DFT results

Calculations on Al3 Co1 Rh4 (P3m1, trigonal) with GGA-PBEsol yield a theoretical bandgap of 0.00 eV.

With RPBE, we obtain for Ca1 O6 Pb1 Zr2 (I-42m, tetragonal) (cell parameters taken from SrPbZr₂O₆) a hole eff. mass (directional harmonic avg.) of 1.484 m0.

With GGA-PBEsol, we obtain for Ge2 N4 Si1 (I-42d, tetragonal) ((001) biaxial strain, ε∥ = +2%, ε⊥ = 0) an energy relative to the unstrained structure of 12.20 meV/atom and a mean in-plane stress (negative in compression) of 8.955 GPa.

Calculations on Ag1 As1 Au1 K4 Sb1 (Cm, monoclinic) with GGA-PBEsol yield a shortest Ag nearest-neighbour distance of 2.524 Å and a distance from Ag to its farthest first-shell neighbor of 2.666 Å.

Calculations on B2 RuAl (Pm-3m, cubic) with MACE-MPA-0 (machine-learned potential) (remark: without LO-TO splitting) yield a highest optical phonon frequency at Γ of 287 cm-1.

With GGA-PBEsol, we obtain for Ag2 Au2 S1 Se1 (Amm2, orthorhombic) (remark: doubtful: it includes the strain energy of another functional's geometry) a formation energy of 0.10 eV per atom.

Calculations on cubic KNbO₃ ((110) in-plane biaxial strain of -2.25%) with HSE06@PBE yield a theoretical bandgap of 3.33 eV.

Calculations on a freestanding sheet of La1 Te6 Y1 with rSCAN yield a work function φ of 5.07 eV.